Computed values

Q: What does HSE06 hybrid DFT give for the (100) surface of CoNi4Pt4 (I4/mmm) (11.9 Å film) (remark: doubtful)?
A: The work function is 4.59 eV.